Computed values

| crystal | space group | case | theory | workfunction [eV] |
|---|---|---|---|---|
| NiSbS | P213 | (210) surface, ending in 2 Sb over Ni | DFT (r2SCAN) | 4.75 |
| kesterite-type SnMgCu2Se4 | - | (001) slab, Sn (out of CuSn) termination above 2 Se | DFT (r2SCAN) | 5.08 |
| ScFe4Si2 | Pnnm | (010) surface, ending in Sc over Fe | DFT (r2SCAN) | 3.32 |
| PdLi2Sb | F-43m | (100) slab, half a layer of LiPd termination above LiSb | DFT (r2SCAN) | 3.51 |
| In4RhCa | Pmma | (100) slab, In termination above CaRhIn | DFT (r2SCAN) | 3.98 |
| HfSc2N2 | R-3m | (0001) slab, Sc termination above N | DFT (r2SCAN) | 3.83 |
| NiCu2Zn | P4/mmm | (100) surface, ending in CuZn over NiCu | DFT (r2SCAN) | 4.25 |
| RhSn4 | P3121 | (10-10) surface, ending in half a plane of Sn over Sn | DFT (r2SCAN) | 4.29 |
| Ge7Si25 | P1 | (001) slab, GeSi3 termination above GeSi3 and 4 Si | DFT (r2SCAN) | 5.09 |
| Al8Cu4Nd | I4/mmm | (110) slab, 2 Al termination above 2 Al and 2 Cu | DFT (r2SCAN) | 4.42 |
| SrPtGe | P213 | (111) surface, ending in 3 Ge over Pt | DFT (r2SCAN) | 4.35 |
| Al3CuNi2 | P4/mmm | (001) slab, Cu termination above Al | DFT (r2SCAN) | 4.40 |